Simulation summary

1. Si(111), with one OH on each top Si atom, reaction O-H* + HfCl4 → O-HfCl3* + HCl (first ligand exchange), 1.15 nm² slab cell: HSE06-D3(BJ)//r²SCAN+rVV10 (remark: not checked against measurements) E_ads before reaction (negative = bound) -1.17 eV, E(separated products) − E(separated reactants) -1.14 eV, reaction energy from separated reactants to adsorbed products, before desorption -1.21 eV, desorption energy E_des (gaseous product) 0.07 eV
2. otherwise H-covered 4H-SiC(000-1) with bilayer steps, reaction H2O(g) → OH* + H* (dissociative adsorption; OH goes to the Si atom and H to the C atom) at an atom of a step's edge and a top atom bonded to it (bare Si and bare C), 2.62 nm² cell: RPBE//r²SCAN+rVV10 (remark: not checked against measurements) E_ads before reaction (negative = bound) -0.31 eV, energy change on going from the separated reactants to the product -3.10 eV
3. clean GaN(10-10), reaction AlCl3(g) → AlCl2* + Cl* (dissociative adsorption; AlCl2 goes to the Ga atom and Cl to the N atom) at two bonded surface atoms (bare Ga and bare N), 1.32 nm² cell: r²SCAN+rVV10 (remark: not checked against measurements) E_ads before reaction (negative = bound) -3.42 eV, energy change on going from the separated reactants to the product 0.67 eV, energy of the product at the best site found, relative to the separated reactants -3.56 eV
4. α-cristobalite SiO2(101) with single silanols (one OH per surface Si) at 4.9 per nm², reaction Al-O-H* + HfCl4 → Al-O-HfCl3* + HCl (next cycle's ligand exchange; following O-H* + AlMe3 → O-AlMe2* + CH4 and then O-AlMe2* + H2O → O-AlMe(OH)* + CH4 and then O-AlMe(OH)* + H2O → O-Al(OH)2* + CH4; the grafted Al is bonded to one O and one OH of the surface), 1.63 nm² slab cell: rev-vdW-DF2//r²SCAN+rVV10 (remark: not checked against measurements) E_ads before reaction (negative = bound) -1.51 eV, E(separated products) − E(separated reactants) -0.30 eV, reaction energy at the most stable site found, from separated reactants to separated products -0.51 eV, reaction energy from separated reactants to adsorbed products, before desorption -0.51 eV, desorption energy E_des (gaseous product) 0.21 eV